Simulation summary

Q: What does PET-OMat-S (machine-learned potential) give for ZrHf<sub>2</sub>Mg<sub>3</sub>N<sub>6</sub> (C2/m, monoclinic)?
A: The elastic-constant Debye temperature T<sub>D</sub> is 603.8 K.

Task: estimate the HSEsol result for ordered W<sub>1.5</sub>Mo<sub>1.5</sub>Al (Pmm2, orthorhombic).
Answer: elastic-constant Debye temperature T<sub>D</sub> 471.3 K

Task: estimate the SevenNet-l3i5 (machine-learned potential) result for Sn<sub>5</sub>CdTeS<sub>5</sub> (Cm, monoclinic).
Answer: elastic-constant Debye temperature T<sub>D</sub> 162.4 K

Q: What does SevenNet-0 (machine-learned potential) give for ordered KNi<sub>2</sub>Te<sub>1.5</sub>Se<sub>0.5</sub> (Amm2, orthorhombic)?
A: The elastic-constant Debye temperature T<sub>D</sub> is 133.7 K.

Q: What does rigid-ion Morse (force field) give for Sr<sub>2</sub>SiO<sub>4</sub> (Fddd, orthorhombic)?
A: The elastic-constant Debye temperature T<sub>D</sub> is 342.6 K.

Task: estimate the PBEsol result for CoAsO<sub>4</sub> (Imma, orthorhombic).
Answer: elastic-constant Debye temperature T<sub>D</sub> 606.8 K

Q: What does PET-MAD-S 1.6 (machine-learned potential) give for Li4AgCu (Amm2)?
A: The elastic-constant Debye temperature T<sub>D</sub> is 245.1 K.

Q: What does EAM (force field) give for Ni<sub>6</sub>Pt<sub>3</sub>Cu<sub>5</sub> (Cm, monoclinic)?
A: The elastic-constant Debye temperature T<sub>D</sub> is 322.1 K.

Task: estimate the PBEsol result for PtFeLaB<sub>2</sub> (F222, orthorhombic) (remark: doubtful: it relaxed to a cell whose proportions differ from the given one's by over 8%).
Answer: elastic-constant Debye temperature T<sub>D</sub> 408.3 K

Task: estimate the PBEsol result for Na2S4SbSc (P2/m, #10).
Answer: elastic-constant Debye temperature T<sub>D</sub> 368.4 K

Task: estimate the PBEsol result for MoTaN<sub>2</sub> (P-3m1, trigonal).
Answer: elastic-constant Debye temperature T<sub>D</sub> 654.9 K

Task: estimate the PET-OMat-S (machine-learned potential) result for In<sub>3</sub>B<sub>2</sub>PAs<sub>4</sub> (Imm2, orthorhombic).
Answer: elastic-constant Debye temperature T<sub>D</sub> 274.3 K

Q: What does PBEsol give for CuHfSc<sub>2</sub> (P4/mmm, tetragonal)?
A: The elastic-constant Debye temperature T<sub>D</sub> is 306.8 K.

Q: What does MACE-MPA-0 (machine-learned potential) give for Al<sub>4</sub>Fe<sub>3</sub>VMn<sub>4</sub>Ti<sub>4</sub> (P-43m, cubic)?
A: The elastic-constant Debye temperature T<sub>D</sub> is 538.8 K.

Task: estimate the PBEsol result for V5Sn (Cmmm).
Answer: elastic-constant Debye temperature T<sub>D</sub> 440.2 K

Q: What does PBEsol give for Ir<sub>2</sub>TaTi (P4/mmm, tetragonal)?
A: The elastic-constant Debye temperature T<sub>D</sub> is 342.2 K.

Q: What does PBEsol give for VZnO<sub>3</sub> (Cmcm, orthorhombic)?
A: The elastic-constant Debye temperature T<sub>D</sub> is 373.6 K.

Q: What does PET-OMat-S (machine-learned potential) give for ZnCu<sub>2</sub>GeSe<sub>3</sub>Te (Amm2, orthorhombic)?
A: The elastic-constant Debye temperature T<sub>D</sub> is 245.4 K.

Task: estimate the PBEsol result for ordered Sn<sub>0.5</sub>Ge<sub>0.25</sub>Si<sub>0.25</sub> (P-3m1, trigonal).
Answer: elastic-constant Debye temperature T<sub>D</sub> 228.9 K

Q: What does PET-OMat-S (machine-learned potential) give for Pt<sub>3</sub>CoW<sub>2</sub>Ti<sub>2</sub>Si<sub>8</sub> (C2/m, monoclinic)?
A: The elastic-constant Debye temperature T<sub>D</sub> is 333.5 K.

Task: estimate the PBEsol result for NiHf<sub>2</sub>C (Cmcm, orthorhombic).
Answer: elastic-constant Debye temperature T<sub>D</sub> 372.5 K

Q: What does HSE06 give for Sn<sub>4</sub>PdNiRu<sub>2</sub>Ta<sub>4</sub> (I-4, tetragonal)?
A: The elastic-constant Debye temperature T<sub>D</sub> is 329.6 K.

Q: What does PBEsol give for MoTa<sub>3</sub>Si<sub>2</sub> (Fmm2, orthorhombic)?
A: The elastic-constant Debye temperature T<sub>D</sub> is 402.2 K.

Task: estimate the PBEsol result for ordered CdAl<sub>0.25</sub>Ga<sub>0.75</sub>AsS (R3m, rhombohedral).
Answer: elastic-constant Debye temperature T<sub>D</sub> 282.9 K